First-principles data

PBEsol on HSE06 bands + SOC run on rock-salt CaTe (Fm-3m) finished: directionally averaged electron mobility at 300 K = 93.28 cm2/V·s, Tr(μ_h)/3 at T = 300 K = 77.38 cm2/V·s
PBEsol on HSE06 bands + SOC run on 3C-SiC (F-43m) finished: directionally averaged electron mobility at 300 K = 2060 cm2/V·s, Tr(μ_h)/3 at T = 300 K = 167.5 cm2/V·s; vs measured: electron mobility 1000 cm²/(V s) (3C, low field), hole mobility 0.005 m²/(V s), or 50 cm²/(V s) (3C, 300 K, undoped)